Calculated properties

Ca2 Cu1 In1 (No. 140) was studied in r2SCAN, where its mass density equals 4.01 g/cm^3, its E_compound − E_competing phases equals 62 meV/atom, its cohesive energy equals 2.93 eV/atom and its D(EF) equals 0.62 per eV per atom.

Within r2SCAN, Mg3 S5 Sr2 (No. 143) is found to have a mass density of 3.09 g/cm^3, an E_compound − E_competing phases of 101 meV/atom and a cohesive energy of 4.24 eV/atom.

Within r²SCAN+rVV10, S5 Sc2 Ta1 (No. 13) is found to have a mass density of 4.34 g/cm^3, an E_compound − E_competing phases of 29 meV/atom, a cohesive energy of 5.83 eV/atom and a D(EF) of 0.15 per eV per atom.

Within r²SCAN+U, NiPdCl4 (P2/m) is found to have a mass density of 3.82 g/cm^3 and an E_compound − E_competing phases of 44 meV/atom.

Within r2SCAN, Ca2 O6 Pd1 Zr1 (No. 11) is found to have a mass density of 5.30 g/cm^3, an E_compound − E_competing phases of 53 meV/atom and a cohesive energy of 5.69 eV/atom.

Within r2SCAN, Cu1 O1 Sc1 (No. 147) is found to have a mass density of 5.28 g/cm^3, an E_compound − E_competing phases of 141 meV/atom, a cohesive energy of 5.69 eV/atom and a D(EF) of 0.23 per eV per atom.

Cr1 O6 Y2 (No. 2) was studied in r2SCAN, where its mass density equals 4.76 g/cm^3 and its cohesive energy equals 6.22 eV/atom.

Ge1 Ta1 W2 (No. 129) was studied in r2SCAN, where its mass density equals 16.08 g/cm^3, its E_compound − E_competing phases equals 112 meV/atom, its cohesive energy equals 7.00 eV/atom and its D(EF) equals 0.44 per eV per atom.